crystal & space group & system & functional & remark & result \\
\hline
monoclinic ZrO2 & P2_1/c & point defect Mo_i & r²SCAN & the spin is unsure; a lower state may be missing & number of unpaired electrons (q = +6) 0.0; number of unpaired electrons (q = +5) 1; number of unpaired electrons (q = +3) 1; number of unpaired electrons (q = +1) 1; number of unpaired electrons (q = 0) 0.0; on-site magnetic moment of Mo in the +5 charge state, integrated over the PAW sphere 0.68 Bohr magnetons \\
4-monolayer-thick WS2 film stacked AbA/BcB/AbA/BcB from bottom to top & - & site letters run upward through the stack, cations lowercase and anions uppercase & rev-vdW-DF2 & not checked against measurements & a (constrained to the monolayer lattice constant aML) 3.170 Å; per-interface interlayer cohesive energy 22.50 meV Å⁻²; potential step (top vacuum minus bottom vacuum) -60.9 mV; 2D sheet polarization normal to the plane (positive toward the top) -0.539 pC/m \\